Computed values

At the AM05 level, OPt4S3 [I-42m, no. 121] (remark: doubtful: it includes the strain energy of another functional's geometry) shows an E_mix (ref. PtS and PtO, both P42/mmc) of 15.47 meV atom⁻¹.